Computed values

SrSc2O4 (strontium scandate) (Fd-3m), V_{Sc}^{×}, periodic cell with 56 atoms by r²SCAN (remark: doubtful) -> net μ_spin per cell 3.001 μ_B
AgNCO (P21/m), Sb substituting for O, 1 in 8 by rVV10 (remark: doubtful: the cell isn't fully relaxed) -> net μ_spin per cell 1 μ_B, largest on-site spin moment 0.118 μ_B
double perovskite NaLa2RuO6, Re_{Ru}, on 1 of 4 sublattice sites by MS0 (remark: not the ground state) -> net μ_spin per cell 7.001 μ_B, largest on-site spin moment 1.997 μ_B
thortveitite-type scandium disilicate, Ge_{Sc}, on 1 of 6 sublattice sites by LDA -> net μ_spin per cell 1 μ_B, largest on-site spin moment 0.249 μ_B
trirutile Ta2VO6, Co_{V}, on 1 of 4 sublattice sites by r²SCAN (remark: not the ground state) -> net μ_spin per cell 11.9 μ_B
ordered BaS0.25Se0.75 (R-3m), V_{Ba}^{×} (next to 3 S and 3 Se), periodic cell with 32 atoms by TASK -> net μ_spin per cell 1.988 μ_B, largest on-site spin moment 0.196 μ_B
Lu2Si2O7 (lutetium pyrosilicate) (P21/m), P_{O} (site 5 of 5), on 1 of 28 sublattice sites by r²SCAN -> net μ_spin per cell 1 μ_B, largest on-site spin moment 0.351 μ_B
Mn3N2 (manganese(II) nitride) (I4/mmm), Ag_{Mn} (5-fold site), on 1 of 24 sublattice sites by HSE06 -> net μ_spin per cell 4.477 μ_B, largest on-site spin moment 3.629 μ_B
LiNbO3-type magnesium titanate, Ir_{Ti}, 12.5% Ir-doped by r²SCAN -> net μ_spin per cell 1 μ_B, largest on-site spin moment 0.544 μ_B
CsRbAgSb (P21/m), neutral Rb vacancy, 32-atom cell by PBEsol -> net μ_spin per cell 0.966 μ_B, largest on-site spin moment 0.079 μ_B
ordered Mg0.5Cd0.5I2 (R-3m), Al_{Cd}, on 1 of 4 sublattice sites by PBEsol+SOC (remark: doubtful: the moment doesn't fit the electron count, so bands are partly filled on this k-mesh) -> net μ_spin per cell 0.777 μ_B, largest on-site spin moment 0.171 μ_B, largest single-atom μ_orb (magnitude) 0.004 μ_B
W2Mo2STe7 (P3m1), neutral Te vacancy (site 6 of 7), 36-atom cell by rVV10 -> net μ_spin per cell 2.01 μ_B, largest on-site spin moment 0.588 μ_B
CsBC4N4 (I41/a), neutral Cs vacancy, 40-atom cell by r²SCAN -> net μ_spin per cell 1 μ_B, largest on-site spin moment 0.029 μ_B
Ba2Sc2O5 (P4/mmm), Sr_{Sc}, on 1 of 8 sublattice sites by r²SCAN -> net μ_spin per cell 1.001 μ_B, largest on-site spin moment 0.171 μ_B
W2CrS4Se2 (P3m1), V_{S}^{×} (site 3 of 4), periodic cell with 36 atoms by LDA -> net μ_spin per cell 0.000 μ_B, largest on-site spin moment 0.000 μ_B
NaAgTl2F6 (R3), Cd_{Tl} (6-fold site), on 1 of 6 sublattice sites by r2SCAN+rVV10 -> net μ_spin per cell 1 μ_B, largest on-site spin moment 0.593 μ_B